First-principles data

Task: estimate the r²SCAN+rVV10 result for CrCu7 (Fm-3m).
Answer: enthalpy of formation 0.1 eV/atom

Q: What does MS-PBEl give for AgCdSbSe2 (P21/m)?
A: The enthalpy of formation is -0.1 eV/atom.

Q: What does rVV10 give for C2H6Ca (P21/c)?
A: The enthalpy of formation is -0.3 eV/atom.

Q: What does HSE06 hybrid DFT give for ordered LuSe0.8S0.2 (I4/mmm) (remark: doubtful: it includes the strain energy of another functional's geometry)?
A: The enthalpy of formation is -1.8 eV/atom.

Q: What does OFR2 give for B2 Ca1 O6 Y1 (R-3)?
A: The enthalpy of formation is -2.8 eV/atom.

Task: estimate the GGA-PBEsol result for Al2 As3 In4 P3 (P3m1).
Answer: enthalpy of formation -0.3 eV/atom

Q: What does MACE-MPA-0 (machine-learned potential) give for Fe1 La2 Ni1 Ru2 (C2/m)?
A: The enthalpy of formation is -0.2 eV/atom.

Task: estimate the MACE-MPA-0 (machine-learned potential) result for As1 S3 Sc3 (Cm).
Answer: enthalpy of formation -1.4 eV/atom

Task: estimate the r2SCAN meta-GGA result for Zn2Sn2Se3Te (P4mm).
Answer: enthalpy of formation -0.4 eV/atom

Q: What does HSE06 hybrid DFT give for Al1 Cu6 Ti5 (Immm)?
A: The enthalpy of formation is -0.1 eV/atom.

Q: What does PET-OMat-S (machine-learned potential) give for SmCoSi (P4/nmm)?
A: The enthalpy of formation is -0.7 eV/atom.

Q: What does r2SCAN meta-GGA give for GdZnSi (P-6m2)?
A: The enthalpy of formation is -0.7 eV/atom.